## Sc6WO12 (space group R-3), (0001) surface
r2SCAN+rVV10 results
semilocal EA: 3.44 eV
ionisation energy I at the semilocal level: 7.06 eV

## Mg2TeI2(0001) (space group R-3m)
r2SCAN+rVV10 results
semilocal EA: 3.49 eV
ionisation energy I at the semilocal level: 5.65 eV

## Cs2Ni(NO3)4(001) (space group P-1)
r2SCAN+rVV10 results
remark: about 0.6 eV less on a face of like energy
semilocal EA: 3.04 eV
ionisation energy I at the semilocal level: 6.18 eV

## stolzite (PbWO4), (001) face
r2SCAN+rVV10 results
remark: about 1.3 eV less on a face of like energy
semilocal EA: 3.81 eV
ionisation energy I at the semilocal level: 7.35 eV

## AsSe2 (space group C2), (001) surface
r2SCAN+rVV10 results
semilocal EA: 3.97 eV
ionisation energy I at the semilocal level: 5.27 eV

## AgGa3As2Te2 (space group P-4m2), (001) surface
r2SCAN+rVV10 results
semilocal EA: 4.02 eV
ionisation energy I at the semilocal level: 4.34 eV

## MgZrO3(11-20) (space group R3c)
r2SCAN+rVV10 results
semilocal EA: 2.15 eV
ionisation energy I at the semilocal level: 7.46 eV

## Er3NiGaS7 (space group P63), (10-10) surface
r2SCAN+rVV10 results
remark: 4f levels left out
semilocal EA: 4.45 eV
ionisation energy I at the semilocal level: 5.98 eV

## Ge3As2Se6(0001) (space group R-3m)
r2SCAN+rVV10 results
remark: the crystal distorts in a learned potential
semilocal EA: 4.45 eV
ionisation energy I at the semilocal level: 4.82 eV

## BaLa2ZnO5(112) (space group I4/mcm)
r²SCAN results
remark: about 1.0 eV less on a face of like energy
semilocal EA: 1.23 eV
ionisation energy I at the semilocal level: 4.84 eV

## GeSe2(001) (space group P4_2/nmc)
r2SCAN+rVV10 results
semilocal EA: 4.56 eV
ionisation energy I at the semilocal level: 5.14 eV

## HfSiO4(100) (space group I4_1/amd)
r2SCAN+rVV10 results
semilocal EA: 2.31 eV
ionisation energy I at the semilocal level: 8.35 eV